DFT results

Calculations on electron transport in CuPtRhS$_{4}$ in Imma with r²SCAN + SOC (remark: The undoped crystal's own electrons and holes change the coefficient by 10 μV/K or more up to 10¹⁸ per cm³ at 600 K and up to 10¹⁹ at 900 K, and the second set's often at heavier doping and lower temperature too. Those values hang on the gap, and on giving electrons and holes the same relaxation time. r2SCAN usually makes a gap too narrow. HSE06 gives these bands a gap of 1.32 eV) yield a maximum PF/τ at 300 K of 14 ×10¹⁰ W/(m K² s), a maximum PF/τ at 600 K of 43 ×10¹⁰ W/(m K² s) and a maximum PF/τ at 900 K of 72 ×10¹⁰ W/(m K² s).